Simulation summary

Formula, System, Functional, Remark, Relative contribution of the named vibration to the band [%]
silicon (100)-(2×1) surface with one OH group and one hydrogen atom per dimer and the groups lined up on one side of the row, "band of the skeletal bend at N bonded to two C and Hf (mixed with the skeletal bend at Hf bonded to three N and O; 2 modes per cell) at the reacting site after the step O-H* + Hf(NEtMe)4 → O-Hf(NEtMe)3* + HNEtMe, lateral cell size 1.2 nm²", r2SCAN+rVV10, the product may have lower forms, 37
amorphous SiO2 with 4.1 OH per nm², "band of the bend of OH bonded to Si (mixed with the torsion of OH bonded to Si; the 3rd highest in wavenumber of 3 such; one mode per cell) at the reacting site after the step O-H* + SiMe2(NMe2)2 → O-SiMe(NMe2)2* + CH4, 1.5 nm² cell", r2SCAN+rVV10, "one small patch, and a learned potential made the glass; the product may have lower forms", 39
"α-Al2O3(0001) (hydroxylated, bridging OH: 15.3 nm⁻²)", "band of the bend of OH bonded to two Al and Hf (mixed with the skeletal bend at CH bonded to two C; the 3rd highest in wavenumber of 3 such; 3 modes per cell) at the reacting site after the step O-H* + Hf(MeCp)2Me(OMe) → O-Hf(MeCp)2(OMe)* + CH4, lateral cell size 1.4 nm²", r2SCAN+rVV10, the product may have lower forms, 54
AlN(0001) with H2O on one quarter of the topmost Al atoms and OH on all the others, "band of the wag of OH2 bonded to Al (the lower in wavenumber of 2 such; one mode per cell), lateral cell size 1.0 nm²", r2SCAN+rVV10, the slab has an unscreened polarization field; noisy force constants, 72
(0001) face of beta-Si3N4 carrying 6.0 NH2 sites and 6.0 NH sites per nm², "band of the Si-Cl stretch of Cl bonded to Si (mixed with the torsion of NH2 bonded to Si; skeletal bend at Si bonded to two C, Cl and N; one mode per cell) at the reacting site after the step N-H* + SiMe3Cl → N-SiMe2Cl* + CH4, lateral cell size 1.5 nm²", r2SCAN+rVV10, "the product may have lower forms; less sure, as it couples to atoms that were held", 44
"hydroxylated monoclinic HfO2(001), with 7.6 bridging OH per nm²", "band of the antisymmetric Hf-O stretch of O bonded to three Hf (mixed with the skeletal bend at Hf bonded to seven O; the 3rd highest in wavenumber of 3 such; one mode per cell) at the reacting site after the step O-H* + HfCl4 → O-HfCl3* + HCl, 1.1 nm² cell", r2SCAN+rVV10, "the product may have lower forms; less sure, as it couples to atoms that were held", 34
otherwise H-covered Ge(110), "band of the bend of H bonded to Ge and Si (the higher in wavenumber of 2 such; one mode per cell) at the reacting site after the step SiH3* → SiH* + H2(g) (at two bonded surface atoms (Ge-SiH3 and Ge-H)), 1.4 nm² cell", r2SCAN+rVV10, the product may have lower forms, 71
bare Ru(0001) surface, "band of the antisymmetric deformation of CH3 bonded to N (mixed with the umbrella of CH3 bonded to N; the higher in wavenumber of 2 such; 15 modes per cell) at the reacting site after the step Hf(NMe2)4 → Hf(NMe2)3* + NMe2*, lateral cell size 1.0 nm²", r2SCAN+rVV10, the product may have lower forms, 78
GaN(0001) with H2O on one quarter of the topmost Ga atoms and OH on all the others, "band of the torsion of OH2 bonded to Ga (the 2nd highest in wavenumber of 3 such; one mode per cell), lateral cell size 1.0 nm²", r2SCAN+rVV10, the slab has an unscreened polarization field, 71